When a Ge dangling bond (backed by two Si and one Ge) near the interface of SiO2 on relaxed Si0.75Ge0.25(001) (1.4 Å into the Si0.75Ge0.25 from interface 1, total charge 0, reaction: Ge• + H2O → Ge-OH + H) is calculated with HISS (remark: one path at one site in one model; the bonds that change differ from those named; the released atom ends up bonded, not free; not checked against measurements), the initial-state energy relative to the isolated neutral dangling bond and gas-phase H2O is 0.21 eV.